Ga in Si(001) under −1% strain exposed to As at Δμ_As = 0 eV / r2SCAN / clearing potential Δμ<sub>clear</sub>: -0.987 eV / mean surface stress: 1.87 N/m / chemical-potential margin to the nearest phase boundary: 0.99 eV / segregation energy E<sub>seg</sub>: -0.411 eV